Simulation summary

cubic AgCs2SbCl6, gap: HSE06, wavelength: 589, thickness: 500 by r²SCAN+rVV10 with independent particles and HSE06's gap, at 589 nm -> refractive index n at 589 nm (below the direct band gap) 2.22, double refraction at 589 nm (if that is longer than the direct-gap wavelength) 0.000